Computed values

r2SCAN-D4/SMD//B3LYP-D4 gives the aqueous cleavage of the In-O bond of In(OH)2(H2O)-OSn(OH)3 (a cluster model of an oxide of In, Ga, Zn or Sn, such as IGZO or ITO) by HF2⁻ (3 further explicit waters, etchant at 1 mol/L, a path on which the metal first binds the new group) (remark: this method missed its lab check; in ωB97M-V/SMD it lies below a neighboring minimum, so is no barrier from that side; includes the metal's uptake of water; the metal may hold too few waters; forms with a further bridge, which can be much lower, were left out) a Gibbs free energy of TS3 (In-O bond cleavage) relative to the separated reactants at 25 °C of -90.5 kJ mol⁻¹.

DLPNO-CCSD(T)/CBS//B3LYP-D4 plus ωB97M-V/SMD solvation predicts that Si-C bond breaking by acid hydrolysis (H3O⁺, aqueous) in the Si(CH3)2(OH)-CH3 cluster model of a low-dielectric-constant organosilicate (3 further explicit waters, etchant at 1 mol/L, dissociative path) (remark: this method missed its lab check; no saddle was found, so a constrained structure stands in for it; probably too high, as the hydronium must stay beside the bond) has a third transition-state free energy at 25 °C for silicon–oxygen bond formation with hydrogen transfer, referenced to infinitely separated reactants of 131.0 kJ mol⁻¹.

ωB97M-V/C-PCM//B3LYP-D4 predicts that Si-N bond breaking by H2O (NH3-assisted, aqueous, Si3N4 cluster model Si(NHSiH3)3-NH2) (3 further explicit waters, etchant at 1 mol/L, associative path) (remark: this method missed its lab check; in ωB97M-V/SMD it lies below a neighboring minimum, so is no barrier from that side) has a Gibbs free energy of TS3 (Si-N bond cleavage) relative to the separated reactants at 25 °C of 10.3 kJ mol⁻¹.

PBE0-D3(BJ)/SMD//B3LYP-D4 gives the aqueous cleavage of the Ge-N bond of Ge(OH)3-NHGeH3 (a cluster model of germanium oxynitride) by F⁻ (3 further explicit waters, etchant at 1 mol/L, associative path) (remark: this method missed its lab check; in ωB97M-V/SMD it lies below a neighboring minimum, so is no barrier from that side) a Gibbs free energy of TS3 (H transfer) relative to the separated reactants at 25 °C of 41.0 kJ mol⁻¹.

ωB97M-V/C-PCM//B3LYP-D4 gives H3PO4-induced splitting of Ga(OH)2(H2O)-AsH2 (GaAs model cluster) at its Ga–As bond under aqueous conditions (6 further explicit waters, etchant at 1 mol/L, a path on which the metal first binds the new group) (remark: this method missed its lab check; in ωB97M-V/SMD it lies below a neighboring minimum, so is no barrier from that side; the vibrations don't confirm a saddle; includes the metal's uptake of water; the metal may hold too few waters) a Gibbs free energy of TS3 (Ga-As bond cleavage) relative to the separated reactants at 25 °C of -16.1 kJ mol⁻¹.

ωB97M-V/SMD//B3LYP-D4 predicts that HF-induced splitting of GeF3-OGe(OH)3 (GeO2 model cluster) at its Ge–O bond under aqueous conditions (3 further explicit waters, etchant at 1 mol/L, associative path) (remark: this method missed its lab check; in ωB97M-V/SMD it lies below a neighboring minimum, so is no barrier from that side) has a Gibbs free energy of TS3 (H transfer) relative to the separated reactants at 25 °C of -52.5 kJ mol⁻¹ and a Gibbs free energy of the fourth transition state (H transfer) relative to the separated reactants at 25 °C of -46.0 kJ mol⁻¹.

LC-ωPBE-D3(BJ)/SMD//B3LYP-D4 gives HF-induced splitting of Si(OH)3-GeH3 (SiGe model cluster) at its Si–Ge bond under aqueous conditions (3 further explicit waters, etchant at 1 mol/L, associative path) (remark: this method missed its lab check; in ωB97M-V/SMD it lies below a neighboring minimum, so is no barrier from that side) a Gibbs free energy of TS3 (H transfer) relative to the separated reactants at 25 °C of 44.8 kJ mol⁻¹.

ωB97M-V/SMD//B3LYP-D4 gives the Si-N bond-breaking reaction in wet etching of silicon nitride (modeled as a SiF3-NHSiH3 cluster) by aqueous OH⁻ with N(CH3)4⁺ (3 further explicit waters, etchant at 1 mol/L, its parts already together, associative path) (remark: this method missed its lab check; in ωB97M-V/SMD it lies below a neighboring minimum, so is no barrier from that side) a Gibbs free energy of TS3 (H transfer) relative to the separated reactants at 25 °C of -32.3 kJ mol⁻¹ and a G(TS4) − G(separated reactants) for Si-N cleavage at 25 °C of -41.5 kJ mol⁻¹.

PBE0-D3(BJ)/SMD//B3LYP-D4 predicts that Si–H bond scission by OH⁻(aq) in the SiGe model cluster SiH(GeH3)F–H (3 further explicit waters, etchant at 1 mol/L, associative path) (remark: this method missed its lab check; in ωB97M-V/SMD it lies below a neighboring minimum, so is no barrier from that side) has a Gibbs free energy of TS3 (H transfer) relative to the separated reactants at 25 °C of 5.4 kJ mol⁻¹.

LC-ωPBE-D3(BJ)/SMD//B3LYP-D4 gives the aqueous cleavage of the Si-N bond of Si(NH2)3-NHSiH3 (a cluster model of silicon nitride) by water (helped by F⁻) (3 further explicit waters, etchant at 1 mol/L, associative path) (remark: this method missed its lab check; in ωB97M-V/SMD it lies below a neighboring minimum, so is no barrier from that side) a Gibbs free energy of TS3 (H transfer) relative to the separated reactants at 25 °C of 44.9 kJ mol⁻¹ and a G(TS4) − G(separated reactants) for Si-N cleavage at 25 °C of 45.8 kJ mol⁻¹.

r2SCAN-D4/SMD//B3LYP-D4 gives Si-Si bond cleavage in Si(SiH3)2(OH)-SiH3 (a cluster model of silicon) by HF2⁻ in aqueous solution (1 further explicit water, etchant at 1 mol/L, associative path) (remark: this method missed its lab check; in ωB97M-V/SMD it lies below a neighboring minimum, so is no barrier from that side; with so few waters the separated reactants lie too high, so the etchant seems too reactive) a Gibbs free energy of TS3 (H transfer) relative to the separated reactants at 25 °C of 53.9 kJ mol⁻¹.

ωB97M-V/C-PCM//B3LYP-D4 gives the aqueous cleavage of the Si-N bond of SiF-NH at a corner of the cage Si4(NH)6, whose other corners bear H (a cluster model of silicon nitride) by F⁻ (3 further explicit waters, etchant at 1 mol/L, associative path) (remark: this method missed its lab check; in ωB97M-V/SMD it lies below a neighboring minimum, so is no barrier from that side) a Gibbs free energy of TS3 (Si-N bond cleavage) relative to the separated reactants at 25 °C of 41.8 kJ mol⁻¹.